Computed values

MACE-MPA-0 (machine-learned potential) gives TiTaW2 (F-43m, #216) (remark: without LO-TO splitting) a maximum zone-center phonon frequency (no LO-TO splitting) of 248 cm⁻¹.